Formula & Space group & Method & Remark & Formation energy [eV per atom] \\
\hline
Ag3 Sc2 & I4/mmm, No. 139 & optB88-vdW & doubtful: it includes the strain energy of another functional's geometry & -0.3 \\